Computed values

At the DFT (r2SCAN) level, an O atom (bonded to 2 Ga and 1 Zn; 3.64 Å from the defect) at interstitial H (charge -1; as H on metal; nearest metals Zn at 1.6 Å, Zn at 1.7 Å, In at 2.3 Å, Ga at 3.3 Å and Zn at 3.5 Å) in amorphous InGaZnO4 with a low mass density of 5.53 g cm⁻³ (remark: not checked against measurements; a learned potential made the glass; usually not the lowest form at this charge; without the cell's charged background, about 0.2 eV higher per unit of positive charge; with the core hole its sign may differ) shows an O 1s XPS binding energy shift (initial-state approximation) referenced to the mean of all O sites in the defect-free film of 0.31 eV and an initial-state ΔBE(O 1s) vs. the same atom without the defect of 0.00 eV.